First-principles data

an isolated pair of neutral Mn and Cu atoms, lowest electronic state found, relative to the separate atoms | scalar-relativistic Hartree-Fock (remark: not checked against measurements) | interaction energy (2 Å apart) 1.543 eV | interaction energy (2.2 Å apart) 0.574 eV
isolated system of one neutral potassium atom and one neutral gold atom, lowest electronic state found, relative to the separate atoms | scalar-relativistic MP2 (remark: not checked against measurements) | interaction energy (1.6 Å apart) 11.25 eV | interaction energy (1.8 Å apart) 4.002 eV | interaction energy (2 Å apart) 0.504 eV | interaction energy (2.2 Å apart) -1.302 eV | interaction energy (2.4 Å apart) -2.227 eV
isolated system of one neutral helium atom and one neutral krypton atom, lowest electronic state found, relative to the separate atoms | scalar-relativistic r²SCAN (remark: this method missed its lab check on noble gases' repulsion below 80 eV) | interaction energy (0.3 Å apart) 629.1 eV | interaction energy (0.35 Å apart) 451.4 eV | interaction energy (0.4 Å apart) 336.0 eV | interaction energy (0.45 Å apart) 254.7 eV | interaction energy (0.5 Å apart) 194.7 eV | interaction energy (0.6 Å apart) 116.6 eV
pair of neutral Zn atoms in vacuum, lowest electronic state found, relative to the separate atoms | scalar-relativistic MP2 (remark: not checked against measurements) | interaction energy (2.4 Å apart) 0.325 eV | interaction energy (2.6 Å apart) 0.131 eV | interaction energy (2.8 Å apart) 0.036 eV